{"compound": "tetragonal WFeIr₆", "space_group": "No. 123", "method": "hybrid DFT (HSE06)", "net magnetic moment μ [μB per atom]": 0.00}
{"compound": "trigonal Fe₂Co₉Pd", "space_group": "No. 156", "method": "DFT (PBEsol)", "net magnetic moment μ [μB per atom]": 1.63}
{"compound": "tetragonal MnRh₃Al₂", "space_group": "No. 123", "method": "DFT (PBEsol)", "remark": "not the ground state", "net magnetic moment μ [μB per atom]": 0.74}
{"compound": "orthorhombic Co₃PtAl₄", "space_group": "No. 47", "system": "in the Ru₃PtAl₄ lattice", "method": "DFT (PBEsol)", "net magnetic moment μ [μB per atom]": 0.18}
{"compound": "tetragonal ZFO", "space_group": "No. 141", "method": "DFT (r2SCAN)", "net magnetic moment μ [μB per atom]": 0.00}
{"compound": "tetragonal TbCuAs₂", "space_group": "No. 129", "method": "WC", "net magnetic moment μ [μB per atom]": 1.50}
{"compound": "UFeS3", "space_group": "Cmcm", "system": "+2.4% uniaxial strain along [001]", "method": "OFR2", "net magnetic moment μ [μB per atom]": 0.40}
{"compound": "orthorhombic Fe₅Ga₃", "space_group": "No. 65", "method": "rMS-RPBEl", "net magnetic moment μ [μB per atom]": 1.27}
{"compound": "tetragonal Mn₄Pt₂Pd₂CoNi₃", "space_group": "No. 107", "method": "DFT (PBEsol)", "net magnetic moment μ [μB per atom]": 1.55}
{"compound": "Rb2VBr5", "space_group": "I4mm", "system": "-1.6% uniaxial strain along [001]", "method": "WC", "net magnetic moment μ [μB per atom]": 0.25}
{"compound": "triclinic FeVP₂O₈F₂", "space_group": "No. 2", "method": "DFT (PBEsol)", "net magnetic moment μ [μB per atom]": 0.36}
{"compound": "WMn2B4", "space_group": "Immm", "system": "+1.5% biaxial strain in the (010) plane", "method": "DFT (r2SCAN)", "net magnetic moment μ [μB per atom]": 0.62}
{"compound": "VFeNi4", "space_group": "Cmmm", "system": "on the lattice of VFePd4", "method": "DFT (LDA)", "remark": "doubtful", "net magnetic moment μ [μB per atom]": 0.00}
{"compound": "tetragonal ThMn₂Si₂", "space_group": "No. 139", "system": "up-up-down spin configuration", "method": "DFT (PBEsol)", "net magnetic moment μ [μB per atom]": 0.24}
{"compound": "CuV2O6", "space_group": "P-1", "system": "-1.6% biaxial strain in the (001) plane", "method": "DFT (PBEsol)", "net magnetic moment μ [μB per atom]": 0.11}
{"compound": "tetragonal Pu₂Rh₂In", "space_group": "No. 127", "method": "DFT (r2SCAN)", "net magnetic moment μ [μB per atom]": 2.00}